compound  case  method  remark  reaction energy of the conversion [eV]
anatase TiO2(101) without adsorbates  reaction Ti* + SnCl4(g) → [1 Sn in Ti's place]* + TiCl4(g) at a top Ti atom (originally bonded to 5 O), 1.55 nm² surface cell  HSE06-D3(BJ)//r²SCAN+rVV10  not checked against measurements  1.79